Simulation summary

Y₂BiO₂ (space group I4/mmm, no. 139) by TM -> density of states within about 0.4 eV of the Fermi energy 0.121 states/eV per atom
V2Ru3Ir3 (space group Pm) by BEEF-vdW -> density of states within about 0.4 eV of the Fermi energy 0.977 states/eV per atom
Ti₂VCN₂ (space group I4mm, no. 107), O_C, 1/5 substitution by HSE -> density of states within about 0.4 eV of the Fermi energy 0.193 states/eV per atom, spin polarisation of the electronic states near the Fermi level -23.17 %, M_tot per cell 8.465 μB, maximum atom-resolved spin moment 1.623 μB
Mg₃Au₁₂In (space group P4/mmm, no. 123) by SG4 -> density of states within about 0.4 eV of the Fermi energy 0.330 states/eV per atom
Pt₂NiAl₃ (space group R3m, no. 160), Ga_Al (site 2 of 3), 16.7% Ga doping by r²SCAN -> density of states within about 0.4 eV of the Fermi energy 0.465 states/eV per atom
FeGe2 (space group I4/mcm), Ta substituting for Ge, 1 in 16 by OFR2 -> density of states within about 0.4 eV of the Fermi energy 0.478 states/eV per atom, spin polarisation of the electronic states near the Fermi level -9.21 %, M_tot per cell 10.29 μB, maximum atom-resolved spin moment 1.588 μB
Ba₂NiGe (space group R3m, no. 160) by r²SCAN -> density of states within about 0.4 eV of the Fermi energy 0.845 states/eV per atom
CuGa₄Al (space group I4/mcm, no. 140), Ge_Al, 1/4 substitution by BEEF-vdW -> density of states within about 0.4 eV of the Fermi energy 0.333 states/eV per atom
La3VAlS7 (space group P63), neutral S vacancy (site 1 of 3), 24-atom cell by GGA-PBEsol (remark: not the ground state; doubtful: the moment doesn't fit the electron count, so bands are partly filled on this k-mesh) -> density of states within about 0.4 eV of the Fermi energy 0.234 states/eV per atom, spin polarisation of the electronic states near the Fermi level -47.74 %, M_tot per cell 4.334 μB, maximum atom-resolved spin moment 1.609 μB
Zr₃ZnIn₂ (space group P4/mmm, no. 123) by DFT-LDA -> density of states within about 0.4 eV of the Fermi energy 0.806 states/eV per atom
Cu₅Si (space group P6̄2m, no. 189), v_Cu (q = 0) (next to 10 Cu and 2 Si), 36-atom simulation cell by GGA-PBEsol -> density of states within about 0.4 eV of the Fermi energy 0.338 states/eV per atom
PtIrGeSi₃ (space group Cm, no. 8) by HSE -> density of states within about 0.4 eV of the Fermi energy 0.180 states/eV per atom
In₂Ga₂N₃As (space group P3m1, no. 156), Sn_As, 1/4 substitution by HSE (remark: doubtful) -> density of states within about 0.4 eV of the Fermi energy 0.099 states/eV per atom
TaW₄S₈Se₂ (space group Cm, no. 8) by HSE06+D3(BJ) -> density of states within about 0.4 eV of the Fermi energy 0.173 states/eV per atom
Cu₂Cr₃SbSe₈ (space group R3̄m, no. 166) by MS1 -> density of states within about 0.4 eV of the Fermi energy 0.283 states/eV per atom, spin polarisation of the electronic states near the Fermi level 13.67 %, maximum atom-resolved spin moment 2.904 μB
Y₅ScAl₄ (space group P4/mmm, no. 123), Y_Al (q = 0) (site 2 of 2), 40-atom simulation cell by GGA-PBEsol -> density of states within about 0.4 eV of the Fermi energy 0.770 states/eV per atom
Pt3TeSe2S3 (space group Cm) by TM -> density of states within about 0.4 eV of the Fermi energy 0.198 states/eV per atom
Sc4ZrCu (space group P4/mmm) by DFT-LDA -> density of states within about 0.4 eV of the Fermi energy 1.398 states/eV per atom
MgMnAu₁₄ (space group P4/mmm, no. 123) by GGA-PBEsol -> density of states within about 0.4 eV of the Fermi energy 0.349 states/eV per atom, spin polarisation of the electronic states near the Fermi level -16.76 %, maximum atom-resolved spin moment 4.194 μB
Ta₂RuCo₅ (space group Cmmm, no. 65), Ag_Ru, 1/4 substitution by HSE12s -> density of states within about 0.4 eV of the Fermi energy 0.290 states/eV per atom
Zr₂PdNiCu₂In₂ (space group P4̄m2, no. 115), Cd_Cu (site 2 of 2), 1/8 substitution by GGA-PBEsol -> density of states within about 0.4 eV of the Fermi energy 0.387 states/eV per atom
Cs2TaI6 (space group Fm-3m), S substituting for I, 1 in 24 by r²SCAN -> density of states within about 0.4 eV of the Fermi energy 0.665 states/eV per atom
IrWO5 (space group Amm2), F substituting for O (next to 2 Ir and 1 W), 1 in 20 by HSE -> density of states within about 0.4 eV of the Fermi energy 0.165 states/eV per atom
Hf4InC2As (space group P-6m2), neutral In interstitial, 32-atom cell by r2SCAN+SOC -> density of states within about 0.4 eV of the Fermi energy 0.237 states/eV per atom